Calculated properties

unsupported 4-cation-layer HfO₂ (010) slab cleaved from the antipolar Pbca phase, indexed on a 10.0 × 5.2 × 5.0 Å cell, bare | PBEsol on r2SCAN+rVV10 geometries (remark: not checked against measurements; it may have no barrier to the lower form; only metastable) | E_surf (mean of both faces): 1.77 J/m2 | energy with respect to the bulk monoclinic (P21/c) phase: 738.8 meV per cation | size of the vacuum-level shift from one face to the other: 0.00 eV
vacuum-separated ZrO₂ (100) slab containing 6 cation layers and constructed from the monoclinic structure (space group P21/c), with 1 NH3 taken up on each face per 28 Å² cell | PBEsol on r2SCAN+rVV10 geometries (remark: not checked against measurements) | E_surf (mean of both faces, relative to the crystal and free NH3 at 0 K): 0.76 J/m2 | energy with respect to the bulk monoclinic (P21/c) phase and isolated NH₃ at 0 K: 219.5 meV per cation | ΔE_ads per NH₃ vs. the bare slab (exothermic if negative): -1.443 eV
substrate-free Hf₀.₅Zr₀.₅O₂ film 6 cation layers thick, cut parallel to the (001) plane of the tetragonal P42/nmc crystal, indexed on a 3.6 × 3.6 × 5.2 Å cell, Hf and Zr in alternate planes, with 1 × (O added as a peroxide) on each face per 26 Å² cell | PBEsol on r2SCAN+rVV10 geometries (remark: not checked against measurements) | E_surf (mean of both faces, relative to the crystal and free O2 at 0 K): 1.33 J/m2 | energy with respect to the bulk monoclinic (P21/c) phase and isolated O₂ at 0 K: 462.4 meV per cation | ΔE_bulk of the parent phase relative to the m-phase (P21/c): 106.7 meV per cation | ΔE_rxn for bare film + O₂ → surface peroxide, per O added (negative if exothermic): -0.097 eV | size of the vacuum-level shift from one face to the other: 0.00 eV